DFT results

With LDA, we obtain for an isolated sheet of PbI₂ an ionization potential of 6.4 eV.
With r²SCAN, we obtain for Ti4VAl3 (I4/mmm) a bulk modulus of 130 GPa.
With PET-OMat-S (machine-learned potential), we obtain for Zr3Ti3Sn2Si (P-62m) a shear modulus (Hill average) of 64.12 GPa, a Young's modulus (Hill average) of 161.5 GPa, an elastic constant C11 of 188.9 GPa, an elastic constant C12 of 72.99 GPa, an elastic constant C13 of 79.57 GPa and an elastic constant C33 of 167.3 GPa.
With PBEsol+DMFT, we obtain for FeRh₃Al₂ (#123) (-2.4% biaxial strain in (001), no Poisson relaxation) a largest lasting moment of a d shell in the paramagnet of 2.855 μB and a largest instantaneous moment of a d shell of 3.005 μB.
Calculations on FePd₄Ni₄ (#12) (+2% (100) biaxial strain) with r²SCAN yield a density of states within about 0.2 eV of the Fermi level of 0.915 states/eV per atom, a spin polarisation near the Fermi level of -76.02 %, a largest spin moment on one atom of 3.482 μB, an energy relative to the unstrained cell of 10.29 meV/atom and a mean in-plane stress, positive in tension of 6.262 GPa.
Calculations on Sc₂Rh₄TlAl (#123) with MACE-MPA-0 (machine-learned potential) yield a volume of 16 Å³ per atom.
With LDA, we obtain for Mn3PbGe2 (P6/mmm) a Poisson's ratio (Hill average) of 0.252, a longitudinal speed of sound in a polycrystal of 5.344 km/s, a transverse speed of sound in a polycrystal of 3.078 km/s and an elastic Debye temperature of 410.4 K.
With PET-OMat-S (machine-learned potential), we obtain for CsKReBr6 (F-43m) (remark: not the ground state) a bulk modulus of 8 GPa.